HLE16 gives Li2SiSSe2 (Cmc21) an average ε∞ of 3.898 and a polarization-averaged long-wavelength refractive index of 1.974. DFT-r2SCAN predicts that ZrSnO4 (Cmmm, No. 65) has an average ε∞ of 4.318 and a polarization-averaged long-wavelength refractive index of 2.078. GAM gives chalcopyrite zinc silicon nitride (+2% biaxial strain in the (110) plane, other dimensions held) an average ε∞ of 4.941 and a polarization-averaged long-wavelength refractive index of 2.223. When ZnSiN2 (Pna21) is measured, the refractive index is 2.18 (film, at 676.4 nm, in the basal plane, TM guided mode, assumed to be n_y). DFT-PBEsol predicts that AgAl3As2Se2 (P-4m2, No. 115) (remark: doubtful) has an average ε∞ of 8.385, an orientation-averaged phonon thermal conductivity at 300 K of 2.977 W/(m K), a κL (⊥ c, 300 K) of 3.889 W/(m K), a lattice thermal conductivity parallel to c (300 K) of 1.154 W/(m K), a κl,avg (300 K, no isotope scattering) of 2.997 W/(m K) and a polarization-averaged long-wavelength refractive index of 2.896. DFT-r2SCAN predicts that SrCa3Pb2Sn2O12 (P1) has an average ε∞ of 4.691 and a polarization-averaged long-wavelength refractive index of 2.166. DFT-PBEsol gives barium metatantalate (BaTa2O6) (C2/m, No. 12) an average ε∞ of 3.952 and a polarization-averaged long-wavelength refractive index of 1.988. DFT-r2SCAN predicts that NaLiTiF6 (P312, No. 149) has an average ε∞ of 2.298, a polarization-averaged long-wavelength refractive index of 1.516 and a signed birefringence (nε − nω) of 0.015. DFT-r2SCAN gives Mg2HgZnTe4 (I-42m) an average ε∞ of 7.082 and a polarization-averaged long-wavelength refractive index of 2.661. DFT-PBEsol gives Zn6S3Se2Te (P31m, No. 157) (remark: doubtful) an average ε∞ of 6.973, an orientation-averaged phonon thermal conductivity at 300 K of 11.27 W/(m K), a κL (⊥ c, 300 K) of 11.48 W/(m K), a lattice thermal conductivity parallel to c (300 K) of 10.83 W/(m K), a κl,avg (300 K, no isotope scattering) of 11.74 W/(m K) and a polarization-averaged long-wavelength refractive index of 2.641. DFT (LDA) gives RbK2H2F (I4/mmm) an average ε∞ of 2.642, a polarization-averaged long-wavelength refractive index of 1.625 and a signed birefringence (nε − nω) of 0.002. N12 predicts that TiSiO4 (Cmmm) (remark: doubtful) has an average ε∞ of 5.684 and a polarization-averaged long-wavelength refractive index of 2.384. DFT-PBEsol gives InGaAlP3 (Cmc21) (remark: doubtful) an average ε∞ of 9.840, an orientation-averaged phonon thermal conductivity at 300 K of 28.29 W/(m K), a κl,avg (300 K, no isotope scattering) of 28.50 W/(m K) and a polarization-averaged long-wavelength refractive index of 3.137. DFT-PBEsol gives RbK2P (Fm-3m, No. 225) (remark: doubtful) an average ε∞ of 6.502 and a polarization-averaged long-wavelength refractive index of 2.550. r2SCAN+D3(BJ)-ATM gives Zr3GeO8 (I-42m, No. 121) (+1% biaxial strain in the (110) plane) an average ε∞ of 4.784 and a polarization-averaged long-wavelength refractive index of 2.187. DFT-PBEsol predicts that Cd3PBr2Cl (Pm, No. 6) (remark: doubtful) has an average ε∞ of 4.763 and a polarization-averaged long-wavelength refractive index of 2.182. DFT-r2SCAN predicts that ordered FrRb1.5K0.5H3 (Cm, No. 8) has an average ε∞ of 2.853 and a polarization-averaged long-wavelength refractive index of 1.689.